Calculated properties

According to PET-MAD-S 1.6 (machine-learned potential), Sc8SnGe3N2 (Amm2, no. 38) has a formation energy from the elements of -1.24 eV atom⁻¹. At the HSEsol level, Ga substituting for Al in hexagonal CsAlF4 (P-62m) (1 in 6) shows a calculated maximum gap around the Fermi energy of 8.814 eV and a calculated occupied-unoccupied gap of 8.814 eV.